Simulation summary

At the r2SCAN+U level, rhombohedral Cr3Lu2O12 (No. 155) (no spin) shows a density of 3.63 g/cm³.
According to r2SCAN+U, rhombohedral NiBa2AsO6 (No. 166) has a volume of 13.0 Å³/atom.
At the r2SCAN level, full-Heusler SnHgBa2 shows a density of 6.55 g/cm³, an energy above competing phases of -32 meV/atom and a cohesive energy of 2.70 eV/atom.
At the r2SCAN level, cubic Tc2VGe (No. 225) shows a magnetic moment of 0.00 μB/atom.